CaIrZnGa [Cmc21], 193Ir Mössbauer spectrum by r2SCAN -> Ir Mössbauer ΔEQ -0.76 mm/s, iridium electric field gradient (Vzz) -4.94 ×10²¹ V/m², EFG asymmetry (Ir) 0.06
BaCa2Au2 [I4/mmm], 197Au Mössbauer spectrum by r2SCAN -> Au Mössbauer ΔEQ -2.11 mm/s, gold electric field gradient (Vzz) -19.9 ×10²¹ V/m², EFG asymmetry (Au) 0.00
V2Rh9Ir [P4/mmm], 193Ir Mössbauer spectrum by r2SCAN -> Ir Mössbauer ΔEQ 0.06 mm/s
RhIrTe4 [P2/m], 193Ir Mössbauer spectrum by r2SCAN+rVV10 -> Ir Mössbauer ΔEQ 0.83 mm/s, iridium electric field gradient (Vzz) 5.38 ×10²¹ V/m², EFG asymmetry (Ir) 0.15
Sr3CuAu [C2/m], 197Au Mössbauer spectrum by r2SCAN -> Au Mössbauer ΔEQ -1.43 mm/s, gold electric field gradient (Vzz) -13.3 ×10²¹ V/m², EFG asymmetry (Au) 0.33
MgZr2Ir2 [Immm], 193Ir Mössbauer spectrum by r2SCAN -> Ir Mössbauer ΔEQ 4.54 mm/s, iridium electric field gradient (Vzz) 25.8 ×10²¹ V/m², EFG asymmetry (Ir) 0.94
AuSe [C2/c], 197Au Mössbauer spectrum by r2SCAN -> Au Mössbauer ΔEQ -3.42 mm/s, gold electric field gradient (Vzz) -29.1 ×10²¹ V/m², EFG asymmetry (Au) 0.82
Mg5Ir [C2/m], 193Ir Mössbauer spectrum by r2SCAN -> Ir Mössbauer ΔEQ 1.09 mm/s, iridium electric field gradient (Vzz) 6.53 ×10²¹ V/m², EFG asymmetry (Ir) 0.70